Simulation summary

TaRuSi (Cmcm)
functional: AM05
DOS near EF (about ±0.2 eV): 0.601 states/eV per atom

Zn4STe3 (C2/m)
functional: r2SCAN
DOS near EF (about ±0.2 eV): 0.265 states/eV per atom

Ti2PdAu3 (P4mm)
functional: PBEsol
DOS near EF (about ±0.2 eV): 0.585 states/eV per atom
shear modulus (VRH average): 52.69 GPa
Hill Young's modulus EH: 144.2 GPa
elastic constant C11: 205.5 GPa
elastic constant C12: 188.7 GPa
elastic constant C13: 136.8 GPa

rhombohedral LaCa (R-3m, no. 166)
functional: HSE03
DOS near EF (about ±0.2 eV): 1.574 states/eV per atom
⟨vF⟩: 2.706 10⁵ m/s

rhombohedral AgHg2Ga (R3m, no. 160)
functional: r2SCAN+SOC
DOS near EF (about ±0.2 eV): 0.304 states/eV per atom
⟨vF⟩: 9.090 10⁵ m/s

V2NiPd5 (I4/mmm)
functional: WC
DOS near EF (about ±0.2 eV): 1.200 states/eV per atom
spin polarisation in the vicinity of the Fermi level: 91.85 %
maximum local spin moment: 1.322 μB

cubic CoPdNi4 (F-43m, no. 216)
functional: mBEEF
DOS near EF (about ±0.2 eV): 1.261 states/eV per atom
spin polarisation in the vicinity of the Fermi level: -77.87 %
maximum local spin moment: 2.233 μB

rhombohedral LaPtAl4Ge2 (R-3m, no. 166), on the lattice of LaNiAl4Ge2
functional: optPBE-vdW
DOS near EF (about ±0.2 eV): 0.235 states/eV per atom

trigonal SnPbGe2Te6 (P312, no. 149), +0.5% biaxial strain in the (0001) plane
functional: HSE12s+SOC
DOS near EF (about ±0.2 eV): 0.228 states/eV per atom

Hf3TiC4 (Pmmm)
functional: HSE06
DOS near EF (about ±0.2 eV): 0.085 states/eV per atom

ZnSnSSe (R-3m)
functional: HSE03
DOS near EF (about ±0.2 eV): 0.047 states/eV per atom

tetragonal ScZr3Al2 (P-4m2, no. 115), on the lattice of ScZr3Sn2
functional: HSE03
DOS near EF (about ±0.2 eV): 0.661 states/eV per atom

Sn2PbSi5 (P-42m), -2.25% uniaxial strain along [001]
functional: r2SCAN+SOC
DOS near EF (about ±0.2 eV): 0.012 states/eV per atom
strain energy: 3.269 meV atom⁻¹
uniaxial stress (tension positive): -1.758 GPa

rhombohedral V2CSn (R-3m, no. 166)
functional: PBEsol
DOS near EF (about ±0.2 eV): 1.006 states/eV per atom
⟨vF⟩: 3.063 10⁵ m/s
shear modulus (VRH average): 48.32 GPa
Hill Young's modulus EH: 130.1 GPa
elastic constant C11: 218.8 GPa
elastic constant C12: 68.39 GPa

tetragonal Nb2SiP (P4mm, no. 99)
functional: HSE12s
DOS near EF (about ±0.2 eV): 0.395 states/eV per atom
⟨vF⟩: 5.155 10⁵ m/s

NbPt3 (Pm-3m)
functional: PBEsol+SOC
DOS near EF (about ±0.2 eV): 1.343 states/eV per atom
⟨vF⟩: 2.170 10⁵ m/s

orthorhombic WMoRu5Cu (Amm2, no. 38)
functional: r2SCAN
DOS near EF (about ±0.2 eV): 0.757 states/eV per atom

hexagonal Zr3Ti3MgSe2 (P-62m, no. 189)
functional: PBEsol
DOS near EF (about ±0.2 eV): 0.517 states/eV per atom
shear modulus (VRH average): 57.20 GPa
Hill Young's modulus EH: 148.6 GPa
elastic constant C11: 193.6 GPa
elastic constant C12: 85.87 GPa
elastic constant C13: 94.48 GPa

BiCuO4 (Cmmm), +1% biaxial strain in the (001) plane
functional: r2SCAN
DOS near EF (about ±0.2 eV): 0.381 states/eV per atom
strain energy: 1.791 meV atom⁻¹
average of the two in-plane principal stresses (tension taken as positive): 2.367 GPa

tetragonal BaCoNiSb2 (I-4m2, no. 119)
functional: rev-vdW-DF2+SOC
DOS near EF (about ±0.2 eV): 1.024 states/eV per atom
maximum local spin moment: 0.761 μB
maximum on-site orbital magnetic moment (absolute value): 0.098 μB

hexagonal CaMg6La (P-6m2, no. 187)
functional: PBEsol
DOS near EF (about ±0.2 eV): 0.878 states/eV per atom
shear modulus (VRH average): 6.67 GPa
Hill Young's modulus EH: 18.77 GPa
elastic constant C11: 40.77 GPa
elastic constant C12: 38.27 GPa
elastic constant C13: 17.81 GPa

MgLaNi2P2 (P-3m1)
functional: HSE06
DOS near EF (about ±0.2 eV): 0.329 states/eV per atom

tetragonal CaZnSn (P4/nmm, no. 129)
functional: SCAN+rVV10
DOS near EF (about ±0.2 eV): 0.173 states/eV per atom

tetragonal Zr2TiC3 (I4/mmm, no. 139)
functional: PBEsol
DOS near EF (about ±0.2 eV): 0.135 states/eV per atom
direction-averaged ωp: 2.812 eV
unscreened plasma energy in the basal plane: 2.729 eV
ρ × λ (directional average): 34.40 10⁻¹⁶ Ω m²
basal-plane resistivity scaling figure of merit (ρ0λ): 36.52 10⁻¹⁶ Ω m²
c-axis resistivity–mean free path product: 30.81 10⁻¹⁶ Ω m²